{"formula": "OH/H-terminated Ge(100)-(2×1) (one of each per dimer, all OH on the same side of the dimer row)", "case": "surface Ge atom (bonded to H and 3 Ge; 1.6 Å below the adsorbate-free surface's top heavy atom) beside reacted SiH2Cl2 (split into Cl2H2OSi (with OH from the slab, with no bond to the surface) and H (on Ge)), coverage 0.78 per nm²", "xc": "PBEsol ΔSCF on r2SCAN+rVV10 geometries", "remark": "its lab check passed, but had no case like this; a 3p hole stands in for the 3d one; other products may be lower", "Ge 3d5/2 binding energy (referenced to the vacuum level of the adsorbate-free surface, calibrated to one measured line) [eV]": 33.97, "ΔEB(Ge 3d5/2) relative to the substrate line [eV]": 0.10}